Simulation summary

AuPd₂Pt (space group #123), under biaxial strain of +3% in the (001) plane, other dimensions fixed | r2SCAN+SOC | DOS within ~0.2 eV of E_F: 1.328 states/eV per atom | ⟨v_F⟩: 2.509 10⁵ m/s | total energy per atom referenced to zero strain: 32.56 meV/atom | mean in-plane stress (negative in compression): 10.23 GPa
Fe4TiSi3 (space group P4/mmm), -2% biaxial strain in the (001) plane | AM05 | DOS within ~0.2 eV of E_F: 0.244 states/eV per atom
Y2AsBi (space group P4/mmm), on the lattice of Y2AsSb | MS-B86bl | DOS within ~0.2 eV of E_F: 0.104 states/eV per atom
Cu₂O₃Pb (space group #65), at the lattice parameters of CaCu₂O₃ | r²SCAN | DOS within ~0.2 eV of E_F: 0.333 states/eV per atom
Pt₅W (space group #123), at 20 gigapascals | rSCAN | DOS within ~0.2 eV of E_F: 1.045 states/eV per atom
Ni₄Pd₃Pt (space group #139) | PBEsol | DOS within ~0.2 eV of E_F: 1.556 states/eV per atom | spin polarization near the Fermi level: -68.33 % | maximum spin magnetic moment on a single atom: 0.750 Bohr magnetons | μ_orb of the most magnetic element: 0.061 Bohr magnetons
S₄Zr₅ (space group #87), at 20 gigapascals | r²SCAN | DOS within ~0.2 eV of E_F: 0.476 states/eV per atom
P₂PbSi (space group #156), (0001)-plane biaxial strain: -4.5% | optB88-vdW | DOS within ~0.2 eV of E_F: 0.175 states/eV per atom | ⟨v_F⟩: 3.235 10⁵ m/s | total energy per atom referenced to zero strain: 45.55 meV/atom | mean in-plane stress (negative in compression): -6.151 GPa